Simulation summary

| Formula | Case | Method | Remark | Result |
|---|---|---|---|---|
| melt-quenched amorphous InGaZnO4 (quench rate 270 K/ps) | O atom (of a hydroxyl; neighbours Ga at 1.97 Å (which has 5 O), In at 2.22 Å (6 O), In at 2.48 Å (6 O); H at 0.978 Å; 0.98 Å from the defect) at an O vacancy holding two H (charge +2; as one H on metal and a hydroxyl; the missing O was bonded to 2 In and 2 Zn; nearest metals Zn at 1.7 Å, Zn at 1.9 Å, In at 2.9 Å, In at 3.4 Å and Ga at 3.5 Å) | HSE06 on r²SCAN geometries | such values missed their lab check; a learned potential made the glass; includes a lasting rearrangement of the glass | ¹⁷O NMR quadrupolar coupling parameter C_Q -5.57 MHz; electric-field-gradient (EFG) asymmetry η 0.34 |
| a-InGaZnO (In:Ga:Zn = 2:1:1) | O atom (bonded to 2 In and 1 Ga; 2.68 Å from the defect) at an O vacancy holding two H (charge 0; as two H on metals; the missing O was bonded to 2 Ga and 1 Zn; nearest metals Ga at 1.9 Å, Zn at 1.9 Å, Ga at 2.2 Å, Ga at 2.8 Å and In at 3.6 Å) | HSE06 on r²SCAN geometries | such values missed their lab check; a learned potential made the glass; includes a lasting rearrangement of the glass | ¹⁷O NMR quadrupolar coupling parameter C_Q 5.85 MHz |
| amorphous In-Ga oxide (In:Ga = 3:1) | O atom (bonded to 3 Ga; 3.65 Å from the defect) at an O vacancy holding two H (charge 0; as two H on metals; the missing O was bonded to 2 In and 2 Ga; nearest metals Ga at 2.1 Å, In at 2.1 Å, Ga at 2.2 Å, In at 2.5 Å and Ga at 3.3 Å) | LAK on r²SCAN geometries | such values missed their lab check; a learned potential made the glass | ¹⁷O NMR quadrupolar coupling parameter C_Q 3.09 MHz |
| a-InGaZnO (In:Ga:Zn = 1:3:2) | O atom (of a hydroxyl; neighbours Ga at 1.88 Å (which has 4 O), In at 2.14 Å (5 O); H at 1.007 Å; 1.01 Å from the defect) at interstitial H (charge +1; as a hydroxyl; nearest metals Ga at 2.4 Å, In at 2.7 Å, In at 2.7 Å, Ga at 3.0 Å and Zn at 3.3 Å) | LAK on r²SCAN geometries | such values missed their lab check; a learned potential made the glass | ¹⁷O NMR quadrupolar coupling parameter C_Q 5.69 MHz; electric-field-gradient (EFG) asymmetry η 0.68 |
| a-InGaZnO (In:Ga:Zn = 5:1:3) | O atom (bonded to 2 In and 1 Zn; 3.05 Å from the defect) at interstitial H (charge -1; as a hydroxyl; nearest metals Zn at 2.6 Å, In at 2.8 Å, In at 2.9 Å, In at 3.1 Å and In at 3.1 Å) | LAK on r²SCAN geometries | such values missed their lab check; a learned potential made the glass; metals trap two of the electrons, and in HSE06 such forms are almost never as stable as charge +1; includes a lasting rearrangement of the glass | ¹⁷O NMR quadrupolar coupling parameter C_Q 4.38 MHz |
| amorphous In-Ga-Zn oxide (In:Ga:Zn = 1:1:2) | O atom (bonded to 2 In and 2 Zn at 2.01 to 2.12 Å), defect-free, quenched sample 6 | r²SCAN with semicore states | such values missed their lab check; a learned potential made the glass | ¹⁷O NMR quadrupolar coupling parameter C_Q 2.05 MHz |
| amorphous In-Zn oxide (In:Zn = 1:5) | O atom (bonded to 1 In and 3 Zn at 1.94 to 2.20 Å), defect-free, quenched sample 2 | r2SCAN | such values missed their lab check; a learned potential made the glass; the sign means little, as η is near 1 | ¹⁷O NMR quadrupolar coupling parameter C_Q 1.80 MHz; electric-field-gradient (EFG) asymmetry η 0.94 |
| amorphous In-Ga-Zn oxide (In:Ga:Zn = 1:2:1) | O atom (bonded to 1 In, 1 Ga and 2 Zn at 1.93 to 2.11 Å), defect-free, quenched sample 2 | r²SCAN with semicore states | such values missed their lab check; a learned potential made the glass | ¹⁷O NMR quadrupolar coupling parameter C_Q -2.18 MHz |
| a-InGaZnO (In:Ga:Zn = 4:1:1) | O atom (bonded to 2 In and 1 Ga; to 3 In and 1 Ga without the defect; 3.63 Å from the defect) at an O vacancy holding two H (charge 0; as two H on metals; the missing O was bonded to 3 In and 1 Ga; nearest metals In at 2.2 Å, In at 2.2 Å, In at 2.2 Å, Ga at 2.3 Å and In at 3.1 Å) | LAK on r²SCAN geometries | such values missed their lab check; a learned potential made the glass | ¹⁷O NMR quadrupolar coupling parameter C_Q 2.63 MHz |
| a-InGaZnO (In:Ga:Zn = 2:2:1) | O atom (of a hydroxyl; neighbours Zn at 2.02 Å (which has 4 O), In at 2.12 Å (5 O); H at 0.978 Å; 0.98 Å from the defect) at interstitial H (charge +1; as a hydroxyl; nearest metals Zn at 2.4 Å, In at 2.4 Å, Zn at 2.6 Å, Ga at 2.7 Å and Zn at 2.9 Å) | HSE06 on r²SCAN geometries | such values missed their lab check; a learned potential made the glass | ¹⁷O NMR quadrupolar coupling parameter C_Q 6.84 MHz; electric-field-gradient (EFG) asymmetry η 0.52 |
| amorphous In-Zn mixed oxide with a molar In-to-Zn ratio of 1:1 | O atom (bonded to 1 In and 3 Zn at 1.98 to 2.11 Å), melt-quench model no. 3, without defects | r²SCAN with semicore states | such values missed their lab check; a learned potential made the glass; the sign means little, as η is near 1 | ¹⁷O NMR quadrupolar coupling parameter C_Q -2.37 MHz |
| In2O3 with an amorphous structure | O atom (bonded to 4 In; 3.82 Å from the defect) at interstitial H (charge +1; as a hydroxyl; nearest metals In at 2.9 Å, In at 2.9 Å, In at 2.9 Å, In at 3.1 Å and In at 3.1 Å) | LAK on r²SCAN geometries | such values missed their lab check; a learned potential made the glass | ¹⁷O NMR quadrupolar coupling parameter C_Q -2.13 MHz |
| Ga2O3 with an amorphous structure | O atom (bonded to 3 Ga; 2.32 Å from the defect) at an O vacancy holding two H (charge 0; as two H on metals; the missing O was bonded to 3 Ga; nearest metals Ga at 1.7 Å, Ga at 1.9 Å, Ga at 2.1 Å, Ga at 2.9 Å and Ga at 3.2 Å) | r2SCAN | such values missed their lab check; a learned potential made the glass | ¹⁷O NMR quadrupolar coupling parameter C_Q 5.67 MHz; electric-field-gradient (EFG) asymmetry η 0.25 |
| amorphous In-Ga mixed oxide with a molar In-to-Ga ratio of 1:1 | O atom (bonded to 1 In and 2 Ga at 1.82 to 2.14 Å), melt-quench model no. 4, without defects | r2SCAN | such values missed their lab check; a learned potential made the glass | ¹⁷O NMR quadrupolar coupling parameter C_Q 6.47 MHz; electric-field-gradient (EFG) asymmetry η 0.30 |
| amorphous In-Zn mixed oxide with a molar In-to-Zn ratio of 1:3 | O atom (bonded to 1 In and 3 Zn at 2.00 to 2.12 Å), melt-quench model no. 4, without defects | HSE06 on r²SCAN geometries | such values missed their lab check; a learned potential made the glass; the sign means little, as η is near 1 | ¹⁷O NMR quadrupolar coupling parameter C_Q 1.39 MHz |
| a-InGaZnO (In:Ga:Zn = 2:1:3) | O atom (bonded to 1 In, 1 Ga and 1 Zn at 1.85 to 2.21 Å), melt-quench model no. 1, without defects | HSE06 on r²SCAN geometries | such values missed their lab check; a learned potential made the glass | ¹⁷O NMR quadrupolar coupling parameter C_Q 4.62 MHz |
| a-InGaZnO (In:Ga:Zn = 1:4:1) | O atom (bonded to 2 In and 1 Ga; 3.35 Å from the defect) at an O vacancy holding one H (charge -1; as H on metal; the missing O was bonded to 1 In and 2 Ga; nearest metals Ga at 1.5 Å, In at 1.6 Å, Ga at 2.3 Å, Ga at 3.3 Å and Zn at 3.6 Å) | LAK on r²SCAN geometries | such values missed their lab check; a learned potential made the glass; metals trap two of the electrons, and in HSE06 such forms are almost never as stable as charge +1 | ¹⁷O NMR quadrupolar coupling parameter C_Q 5.32 MHz |
| a-InGaZnO (In:Ga:Zn = 1:3:6) | O atom (bonded to 1 In and 3 Zn; 3.12 Å from the defect) at an O vacancy holding one H (charge -1; as H on metal; the missing O was bonded to 1 Ga and 3 Zn; nearest metals Zn at 1.4 Å, Zn at 1.4 Å, Zn at 1.6 Å, Zn at 3.4 Å and Zn at 3.4 Å) | HSE06 on r²SCAN geometries | such values missed their lab check; a learned potential made the glass; metals trap two of the electrons, and in HSE06 such forms are almost never as stable as charge +1 | ¹⁷O NMR quadrupolar coupling parameter C_Q 2.37 MHz |
| amorphous In-Zn mixed oxide with a molar In-to-Zn ratio of 5:1 | O atom (bonded to 5 In; 3.91 Å from the defect) at an O vacancy (charge +2; the missing O was bonded to 3 In; nearest metals In at 2.0 Å, In at 2.3 Å, In at 2.7 Å, In at 3.2 Å and In at 3.3 Å) | r2SCAN | such values missed their lab check; a learned potential made the glass | ¹⁷O NMR quadrupolar coupling parameter C_Q 2.63 MHz; electric-field-gradient (EFG) asymmetry η 0.17 |
| amorphous In-Ga-Zn oxide (In:Ga:Zn = 3:2:1) | O atom (bonded to 4 In; 3.71 Å from the defect) at an O vacancy holding one H (charge -1; as H on metal; the missing O was bonded to 2 In and 2 Ga; nearest metals Ga at 2.0 Å, In at 2.1 Å, In at 2.2 Å, Ga at 2.2 Å and In at 3.5 Å) | LAK on r²SCAN geometries | such values missed their lab check; a learned potential made the glass; metals trap two of the electrons, and in HSE06 such forms are almost never as stable as charge +1 | ¹⁷O NMR quadrupolar coupling parameter C_Q 3.26 MHz |
| amorphous In-Ga-Zn oxide (In:Ga:Zn = 3:1:2) | O atom (bonded to 2 In and 2 Zn at 1.98 to 2.21 Å) (the lower in coupling of 2 such), defect-free, quenched sample 2 | r²SCAN with semicore states | such values missed their lab check; a learned potential made the glass | ¹⁷O NMR quadrupolar coupling parameter C_Q -1.69 MHz |
| a-InGaZnO (In:Ga:Zn = 4:2:3) | O atom (neighbours Zn at 1.88 Å (which has 4 O), In at 2.05 Å (4 O), In at 2.17 Å (6 O); 2.76 Å from the defect) at interstitial H (charge -1; as H on metal; nearest metals In at 2.0 Å, In at 2.0 Å, In at 2.3 Å, Zn at 3.0 Å and Zn at 3.0 Å) | LAK on r²SCAN geometries | such values missed their lab check; a learned potential made the glass; usually not the lowest form at this charge; includes a lasting rearrangement of the glass | ¹⁷O NMR quadrupolar coupling parameter C_Q 2.98 MHz; electric-field-gradient (EFG) asymmetry η 0.32 |
| amorphous In-Ga mixed oxide with a molar In-to-Ga ratio of 2:1 | O atom (bonded to 1 In and 2 Ga at 1.81 to 2.19 Å), melt-quench model no. 1, without defects | r2SCAN | such values missed their lab check; a learned potential made the glass; the sign means little, as η is near 1 | ¹⁷O NMR quadrupolar coupling parameter C_Q -3.85 MHz; electric-field-gradient (EFG) asymmetry η 0.92 |